| compound | system | method | remark | non-dissociative adsorption energy (negative if bound) [eV] |
|---|---|---|---|---|
| hydroxylated monoclinic HfO2(-111), with 2.3 terminal OH and 2.3 bridging OH per nm² | MoOCl4 adsorbed, 1.31 nm² cell | r2SCAN+rVV10 | not checked against measurements; includes a surface proton's move; the adsorbed molecule has a nearly broken bond | -2.60 |
| bare W(110) | MoOF4 adsorbed on a full inhibitor layer of butanethiol (bound by BuSH → C4H9S* + ½ H2; 6.1 per nm²), less one molecule per cell,, 1.48 nm² cell | rev-vdW-DF2//r2SCAN+rVV10 | not checked against measurements; it binds more strongly between the inhibitors; the adsorbed precursor is ionized, so this holds only at about one per cell; the reference layer relaxed to a lower form | -1.41 |
| clean Cu(111) surface | dimethylbis(methylcyclopentadienyl)hafnium adsorbed on a full inhibitor layer of aniline (bound by aniline → C6H6N* + ½ H2; 5.4 per nm²), less one molecule per cell,, in-plane cell area 1.48 nm² | rev-vdW-DF2//r2SCAN+rVV10 | not checked against measurements | -0.61 |
| bare TiN(100) | Mo(CO)6 adsorbed on a full inhibitor layer of methanethiol (bound by MeSH → CH3S* + ½ H2; 6.2 per nm²), 1.78 nm² cell | rev-vdW-DF2//r2SCAN+rVV10 | not checked against measurements | -0.33 |